Calculations on LiMgPO4 (space group Pnma) (on the r2SCAN+rVV10 structure) with r²SCAN (remark: of the electrons alone, at long wavelengths) yield an index of refraction of 1.61 and a birefringence magnitude of 0.0186.